Within rev-vdW-DF2//r2SCAN+rVV10, Sn(NMe2)4 adsorbed on hydroxylated monoclinic ZrO2(-111), with 4.5 bridging OH per nm² (undissociated, 0.75 molecules/nm²) (remark: not checked against measurements; a bond of the surface opens) is found to have an electronic adsorption energy ΔE_ads, exothermic negative of -1.78 eV.

Within PBEsol + Landauer transport, the asymmetric 27.8° grain boundary (2 -8 7)/(-10 4 1) (Σ13) in CsCl-type RuAl (remark: the same calculation in r2SCAN missed its lab check on pure metals' clean boundaries; a lower structure may exist; a form of nearly equal energy has another resistance) is found to have an area-specific resistance of 1.40 fΩ m², a mean electron reflection probability for incidence from the (2 -8 7) grain of 65.9 %, a mean electron reflection probability for incidence from the (-10 4 1) grain of 64.8 % and a Landauer–Büttiker conductance per unit area of 0.4667 ×10¹⁵ S/m².

Within LDA, polar orthorhombic (Pca21) Hf0.5Zr0.5O2 with W on 12.5% of the cation sites and compensating vacancies on 6.25% of the cation sites (stress-free, one quasi-random Zr14Hf12W4O64 cell) is found to have an average clamped static dielectric constant of 27.7, an ε_aa(0) at fixed strain, a being the long axis of 23.1, a static dielectric constant along b at fixed strain of 28.1 and a static dielectric constant along the polar c axis at fixed strain of 31.9.

Within HSE06+rVV10 on r2SCAN+rVV10 geometries, single W atom on freestanding pristine monolayer 1T-HfS2 (remark: the same calculation in r2SCAN+rVV10 missed its lab check; may not be converged) is found to have a binding energy at the global-minimum site with respect to the free atom, positive if bound of 4.31 eV and a transition-state energy relative to the isolated atom, for passage through the sheet of -1.67 eV.

the reaction Ru(CH3)Cp(CO)2* + O* → Ru(CH3)Cp(CO)* + CO2* on Ru(0001) was studied in rev-vdW-DF2 (remark: a lower path, on which other bonds change too, may exist), where its Ru-C bond length in the transition state (breaking bond) equals 2.04 Å, its C-O bond length in the transition state (forming bond) equals 1.70 Å, its magnitude of the TS imaginary frequency with the slab atoms held fixed equals 424 1/cm, its net atomic Bader charges summed over the adsorbate in the transition state equals -1.35 e and its zero-point energy contribution to the forward activation barrier equals -0.02 eV.

Within r2SCAN+rVV10, O3 adsorbed on the W(110)(2×1)-O surface with O in threefold hollows at 1/2 ML (coverage 0.88 per nm², reacted: split into 3 × O (on W), 2 O-O bonds opened) is found to have a dispersion component of the adsorption energy from the nonlocal correlation functional of -0.37 eV.

Within rev-vdW-DF2, a fully strained (unrelaxed in-plane) epitaxial Zn layer on Rh(110) (remark: the same calculation in r2SCAN+rVV10 missed its lab check on wetting) is found to have a film growth energy per atom for ML 1 with unstrained bulk metal as the reference (negative sign = wetting) of -1.37 eV, a formation energy per atom of monolayer 2 relative to the unstrained bulk metal of -0.04 eV, a formation energy per atom of monolayer 3 relative to the unstrained bulk metal of -0.10 eV, a change in surface energy on adding the first monolayer, relative to the bulk metal of -2.14 J/m2, an adsorption energy per atom of the first monolayer, free-atom reference (positive = exothermic) of 2.48 eV and an energy per film atom to move the first monolayer from on top of the substrate to just below its top layer of 0.71 eV.

Within optB88-vdW//rev-vdW-DF2, the surface reaction CHNH* → HCN* + H* on the Si-terminated MnP-type RhSi(011) surface (axes b < a < c) (remark: not checked against measurements) is found to have a reaction energy at infinite separation of the adsorbed species of 0.53 eV.

Within ωB97M-V//ωB97X-D3(BJ), the gas-phase dissociation WCp(CO)⁺ → WCp + CO⁺ (remark: not checked against measurements; a ground state's spin is unsure; a structure keeps a stray imaginary mode) is found to have a dissociation energy at 0 K of 10.04 eV.

Within ωB97M-V//r2SCAN+rVV10, an inhibitor layer of ethanol (bound by EtOH → C2H5O* + H*, opening a bond of the surface) on a-Si3N4 with 4.3 NH2/nm² and 4.3 NH/nm² (surface cell area 1.16 nm²) (remark: r2SCAN+rVV10 missed its lab check on layers' densities and losses; one patch of a glass that a learned potential made; sensitive to the site; the slab has a lower form; this layer may not form) is found to have a ΔE_rxn per added molecule, 0 → 0.9 nm⁻² of -1.98 eV.

Within PBEsol ΔSCF on r2SCAN+rVV10 geometries, a Cl atom (in Cl4MoO; bonded to Mo, and to Hf of the surface) of reacted MoOCl4 (split into Cl3MoO (on O) and Cl (on Hf)) on am-HfO2 with a surface OH concentration of 6.7 per nm² (0.84 nm⁻² coverage) (remark: not checked against measurements; one small patch, and a learned potential made the glass; other products may be lower) is found to have a Cl 2p3/2 core-level shift (CLS) from the line of Cl bound to Mo in gas-phase MoOCl4 of -2.98 eV.

Within RPBE, a trivalent silicon center bonded to two Si and one O near the interface of (001) silicon with a SiO2 interlayer capped by HfO2 (model 2) (0.5 Å into the Si from interface 1, the upper (001) face of Si against SiO2, total charge 0, reaction: Si• + H2 → Si-H + H) (remark: one path at one site in one model; the released atom ends up bonded, not free; the same calculation in HSE06 missed its lab check) is found to have an activation barrier in the forward direction of 0.81 eV, an energy of the transition state relative to the final state of 1.53 eV and a reaction energy, ΔE of -0.72 eV.

The reaction O-H* + AlMe2(OiPr) → O-AlMe2* + iPrOH (AlMe2(OiPr) = isopropoxodimethylaluminium) at a full inhibitor layer of acetic acid (bound by AcOH + OH* → C2H3O2* + H2O; 3.4 per nm²), less one molecule per cell, on amorphous SiO2 with 4.1 OH per nm² (1.45 nm² cell, gas at 10 Pa) was studied in transition-state theory on rev-vdW-DF2//r2SCAN+rVV10 (remark: not checked against measurements; one patch of a glass that a learned potential made; the slab has a lower form; with estimated vibrations), where its Arrhenius activation energy at 250 °C, relative to the adsorbed state equals 0.38 eV, its log10 of the rate constant from the adsorbed state in s⁻¹ at 250 °C equals 9.4, its log10(k_−1/s⁻¹) for the reverse step at 250 °C equals 4.9, its activation energy from the local Arrhenius slope for gaseous product desorption at 250 °C equals 0.90 eV, its common logarithm of k_des in s⁻¹ for the volatile product at 250 °C equals 8.4 and its log10 of the reaction probability at 250 °C equals -0.1.

Tetrakis(dimethylamido)hafnium adsorbed on a full inhibitor layer of 3-hexyne (bound by hexyne + H* → C6H11*; 2.8 per nm²), less one molecule per cell, on Cu2O(100) with 5.6 bridging OH/nm² (model of native copper oxide) (surface cell area 1.43 nm²) was studied in r2SCAN+rVV10 (remark: not checked against measurements), where its adsorption energy of the intact molecule, negative when bound equals -0.85 eV.

Within HSE06 on r2SCAN+rVV10 geometries, Mg-doped layered hexagonal ZnO (50% of cation sites, layers held flat) (in-plane lattice fixed to that of wurtzite (0001) at -1% biaxial strain, one Zn24Mg24O48 special quasirandom structure) (remark: not checked against measurements) is found to have a valence band maximum relative to that of the wurtzite film, aligned at the anions of 0.14 eV and a bottom of the conduction band relative to that in the wurtzite film after aligning at the anion sites of 0.59 eV.

Within r2SCAN + T-matrix and Boltzmann transport, a F dopant on an As site in InAs (indium arsenide) (off-centre F configuration, q = +2, n_def = 1 × 10^20 cm^-3, phonon–electron scattering omitted) (remark: this method missed its lab check on dopants that give free carriers; the defect's scattering is probably a little low; the host's gap nearly or wholly closes in this functional; rough, as a distortion around the defect is nearly unstable) is found to have a suppression of the phonon thermal conductivity at room temperature of 68 % and a thermal resistivity increment ΔW (300 K) of 86 m K/kW.

Within TASK on r2SCAN geometries, In2O3 (Ia-3) with Si on 6.25% of the In sites (1.9×10²¹ cm⁻³) (periodic array of neutral dopants, site beside 6 O, at the undoped r2SCAN lattice, site symmetry -3, no spin-orbit coupling) (remark: the same calculation in HSE06 missed its lab check; another form is close in energy, and other methods may prefer it) is found to have a rigid-band blue shift of the absorption edge of the undoped host at the same electron density of 1.623 eV, an optical effective mass m*_opt from rigidly filling the undoped host's conduction band with as many electrons of 0.461 m0 and an unscreened plasma energy E_p for an equal density of conduction electrons in the frozen band structure of the undoped crystal of 2.39 eV.

nitrogen incorporated in place of oxygen in an amorphous InGaZnO4 network quenched at 3 kelvin per picosecond (fourfold-coordinated O site, originally 1.88 Å from Ga, 2.02 and 2.10 Å from two Zn, 2.29 Å from In) was studied in DD-PBE0 (remark: a learned potential made the glass; not checked against measurements, and a related check on crystals missed; one site in one model; includes a lasting rearrangement of the glass), where its E_c − ε(+1/-1) equals 0.94 eV and its ε(+1/-1) − E_v equals 2.58 eV.

One Ne atom in OSG (SiCOH) with one methyl group per Si atom (modeled as Si22C22O33H66) (single-cell bottleneck, center-to-nearest-atom distance 1.44 Å in the pristine glass, closest approach 2.37 Å between Ne and H) was studied in transition-state theory on r2SCAN+rVV10 (remark: not checked against measurements; the glass is a bond-switching model; uncertain by an order of magnitude or more; a real film may be far more permeable), where its log10(P in mol/m/s/Pa) for the given cell, dilute-gas regime, 25 °C equals -16.7, its log10(P in mol/m/s/Pa) for the given cell, dilute-gas regime, 200 °C equals -15.5 and its log10(P in mol/m/s/Pa) for the given cell, dilute-gas regime, 400 °C equals -14.9.

an isolated pair of neutral Li and Cd atoms (lowest electronic state found, classical scattering by the repulsive part of the potential, Li striking Cd at rest, by laboratory energy) was studied in scalar-relativistic r2SCAN (remark: not checked against measurements), where its S_n(E = 106 eV) equals 24.7 eV Å², its S_n(E = 319 eV) equals 38.1 eV Å², its S_n(E = 1062 eV) equals 53.9 eV Å² and its S_n(E = 3185 eV) equals 64.9 eV Å².

the polar Pca2₁ phase of HfO2 with 3.12 cat.% Nb and N on 1.56% of anion sites (cell and ions relaxed to zero stress, single Hf31NbO63N SQS cell) was studied in PBEsol (remark: not checked against measurements), where its bulk modulus K (VRH) equals 220 GPa and its shear modulus G (VRH) equals 113 GPa.

The band of the Ge-O stretch of OH bonded to Ge (2 modes per cell) at the reacting site before the step O-H* + Hf(NEtMe)4 → O-Hf(NEtMe)3* + HNEtMe on OH/H-terminated Ge(100)-(2×1) (one of each per dimer, all OH on the same side of the dimer row) (1.3 nm² surface cell) was studied in PBEsol (remark: not checked against measurements; rough, from few k-points), where its sum of the two in-plane components of the infrared intensity per cell equals 79 km/mol.

Within ωB97M-V//ωB97X-D3(BJ), the gas-phase dissociative ionization e⁻ + Nb(vinyl)Cl4 → Nb(vinyl)Cl3 + Cl⁺ + 2 e⁻ (remark: not checked against measurements) is found to have a minimum energy thermochemically required for the reaction at 0 K of 15.98 eV.

Within optB88-vdW//rev-vdW-DF2, the reaction SiCl2CH3* → CH3* + SiCl2* on Ni-terminated δ-Ni2Si(100) (axes b < a < c) (remark: not checked against measurements) is found to have a reaction energy at infinite separation of the adsorbed species of 0.53 eV.

the gas-phase protolysis Cu(acac)2 + CH3OH → Cu(CH3O)(acac) + Hacac (Hacac: acetylacetone (enol), acac: acetylacetonate) was studied in ωB97X-D3(BJ), where its bond length r(Cu–O) (reactant 1, reacting bond) equals 1.92 Å, its Mayer's bond order for the reacting copper-oxygen bond in the first-listed reactant equals 1.16, its q(Cu) (Hirshfeld, reactant 1) equals 0.65 e, its r(H-O) for the reacting bond of reactant 2 equals 0.96 Å and its Mayer bond order (MBO) of the reactive H–O bond in the second reactant equals 0.98.

Within PBEsol ΔSCF on r2SCAN geometries, the complex formed by an In dopant on a Sn site and a F dopant on an O site in cassiterite (SnO2) (charge 0, atom: In with 5 O at 2.09 to 2.14 Å and 1 F at 2.29 Å, part of the defect) (remark: such values missed their lab check, which had only other elements) is found to have a ΔE_B(In 3d) relative to In_Sn (q = -1) of 0.71 eV.

The reaction NH3(g) + CH3* → NH2* + CH4(g) (exchange with a surface group; the molecule's H atom bonds to the surface group's C atom, and the rest of the molecule stays on the surface) at a surface In atom on otherwise H-covered InN(0001) (H on three top atoms in four, a neighbouring In bears H, 1.30 nm² cell) was studied in r2SCAN+rVV10 (remark: not checked against measurements), where its surface reaction barrier from the adsorbed reactant, E_act equals 1.38 eV, its relative energy of the transition state (zero = separated reactants) equals -0.23 eV and its ΔE‡_rev (adsorbed products) equals 1.00 eV.

Within PBEsol, wz-GaN:Mg,Ge with 4.17% Mg and 4.17% Ge as percentages of all cation sites (cell and ions relaxed to zero stress, single Ga44Mg2Ge2N48 SQS cell) (remark: not checked against measurements) is found to have a static dielectric constant in the c-plane, strain-clamped of 10.12 and an ε_33^S (static) of 11.19.

the gas-phase reaction Al(iPr-amd)Cl2 → AlHCl2 + CH3CH(CH3)NC(CH3)NC(CH3)CH3 (iPr-amd: N,N'-diisopropylacetamidinate) was studied in ωB97M-V//PBE0-D3(BJ) (remark: not checked against measurements), where its 298 K enthalpy of reaction equals 312.2 kJ/mol.

Within r2SCAN, a Zn dopant on an Al site in cubic NiAl intermetallic [Pm-3m] (element-rich limits at μ_i = μ_i(pure element) or where a vacancy formation energy reaches zero, other compounds neglected) (remark: not checked against measurements) is found to have a defect formation energy of dissolved Zn, Ni-rich chemical potentials, bulk Zn reference of -0.50 eV and a defect formation energy of dissolved Zn, Al-rich chemical potentials, bulk Zn reference of 0.55 eV.

Within r2SCAN, a Ni dopant on a Ga site in beta-Ga2O3 (global-minimum configuration found for each charge state) (remark: not checked against measurements) is found to have a lowest principal value of the defect elastic dipole, q = +1, Fermi energy at the valence-band maximum (expansion positive) of -6.3 eV, a middle eigenvalue of the elastic dipole tensor, charge state +1, E_F at the valence band maximum (positive for lattice expansion) of -5.5 eV and a largest principal value of the elastic dipole tensor in charge state +1 with the Fermi level at the VBM (positive for lattice expansion) of -4.3 eV.

Within RPBE, B migration by the interstitial mechanism in Al [Fm-3m] (path: the lowest for long-range travel) is found to have a diffusion energy barrier of 0.83 eV.